DFT results

Cl2Cs2PdRb2Te2 in #63 | r2SCAN+rVV10 | net moment: 0.00 μB/atom